Calculated properties

According to rev-vdW-DF2, V6Si5 (Ibam, #72) has a minimum Si-Si distance of 2.410 angstrom, a shortest Si-V interatomic distance of 2.359 angstrom and a minimum V-V distance of 2.410 angstrom.
According to r2SCAN, TiSi2 (Fddd) (C54 structure, axes b < a < c, in tension along [011], other stresses relaxed) (remark: past the first instability in r2SCAN) has a d_min(Si–Si) at peak stress (neighbor pairs of the unstrained lattice) of 2.58 angstrom, a longest Si–Si bond length at peak stress (bonds as defined in the unstrained crystal) of 2.91 angstrom, a min. Ti-Si distance at max. stress (neighbors defined at zero strain) of 2.63 angstrom and a maximum Ti–Si bond length at peak stress (bonds as defined in the unstrained crystal) of 2.93 angstrom.